Within PBEsol, GaBP2 in P3m1, no. 156 (at 6 GPa) is found to have a lowest Γ-point phonon frequency excluding acoustic modes (imaginary reported as negative) of 104.6 1/cm.